Calculated properties

We ran HSE06 on TiZrHf2O8 (C2/m) and found that its calculated band gap E_g is 4.18 eV.
We ran GW (G0W0@r2SCAN) on MgCa3S4 (Cmmm) and found that its calculated band gap E_g is 4.55 eV.
We ran rVV10 on CBr2Se4 (Pna2_1) (+1.5% uniaxial deformation along [010], cell otherwise fixed) (remark: doubtful: it relaxed to a cell whose proportions differ from the given one's by over 8%) and found that its calculated band gap E_g is 1.07 eV.
We ran WC on SnIn2MgN4 (Pmm2) and found that its calculated band gap E_g is 0.00 eV.
When BaSrLaTaO6 (Cm) (-3% uniaxial strain along [001]) is calculated with HSE06, the calculated band gap E_g is 5.17 eV.
When GaPt2Mn (Fm-3m) is calculated with PBEsol+DMFT, the calculated band gap E_g is 0.00 eV.
When AlB2N2Sb (P3m1) is calculated with LDA, the calculated band gap E_g is 0.00 eV.
We ran WC on SnFe4C2Se (P-6m2) and found that its calculated band gap E_g is 0.00 eV.
When CuAlCo5 (I4mm) (+1.6% isotropic strain within the (001) plane) is calculated with AM05, the calculated band gap E_g is 0.00 eV.
When PdV2Ta6 (Immm) is calculated with HSE12s, the calculated band gap E_g is 0.00 eV.
When Cd8La2SrBa5 (I4/mmm) (at the lattice parameters of Ba5SrLa2In8) is calculated with HSE12, the calculated band gap E_g is 0.00 eV.
When Al5N2Sb3 (Cm) is calculated with WC, the calculated band gap E_g is 0.00 eV.
When GeSe3 (P2_1/m) (+0.8% isotropic strain within the (001) plane) is calculated with HSE06, the calculated band gap E_g is 0.30 eV. In the lab, GeSe3 (amorphous) shows an optical gap of 2.12 eV (film, evaporated, annealed at 250 C, Tauc plot).
We ran HSE06 on Bi2Ba2O7 (C2/m) and found that its calculated band gap E_g is 2.65 eV.
We ran r2SCAN on Cd5BeS4Te2 (P3m1) and found that its calculated band gap E_g is 0.22 eV.
We ran rev-vdW-DF2 on SnTaSSe3 (P3m1) and found that its calculated band gap E_g is 0.00 eV.
When C4H8CuN2O4 (P2_1/c) (at 6 GPa) is calculated with PBEsol+DMFT, the calculated band gap E_g is 2.96 eV.
When CdMg2CaTe3Se (P1) is calculated with sX-LDA, the calculated band gap E_g is 1.32 eV.
When Ga2Zn4Y (Cmmm) (at 5 GPa) is calculated with LDA, the calculated band gap E_g is 0.00 eV.
When Ba2KO6Br (R-3) is calculated with HSE06, the calculated band gap E_g is 3.72 eV.
We ran r2SCAN+rVV10 on TaPdTe4 (Cm) (-0.5% biaxial strain in the (100) plane) and found that its calculated band gap E_g is 0.00 eV.
We ran RS-DDH on PbAuTeF (P4/nmm) and found that its calculated band gap E_g is 0.69 eV.
When AgCaGe (P6_3/mmc) is calculated with r2SCAN, the calculated band gap E_g is 0.00 eV.
We ran r2SCAN on Ta2TiNb2C5 (R3m) (at 4 GPa) and found that its calculated band gap E_g is 0.00 eV.
We ran r2SCAN+rVV10 on AlNiCe (P-62m) and found that its calculated band gap E_g is 0.00 eV.
We ran HSE12 on Bi3Sn2Au6Sb (Amm2) and found that its calculated band gap E_g is 0.00 eV.
When Al5As4Sb (I-4) (+1.5% axial strain in the [001] direction) is calculated with HSE06, the calculated band gap E_g is 1.93 eV.
When HfGeSi4N8 (Pm) is calculated with HSE06@PBE, the calculated band gap E_g is 4.29 eV.
When PtNiMg4S8 (C2/m) is calculated with LDA, the calculated band gap E_g is 0.00 eV.
When ZnGeS3 (R-3) is calculated with GW (G0W0@r2SCAN), the calculated band gap E_g is 2.20 eV.
When V3Cd2O8 (C2/m) is calculated with r2SCAN, the calculated band gap E_g is 0.41 eV.
When MgGaInO4 (R3m) (+1.6% isotropic strain within the (0001) plane) is calculated with revTPSS, the calculated band gap E_g is 1.95 eV.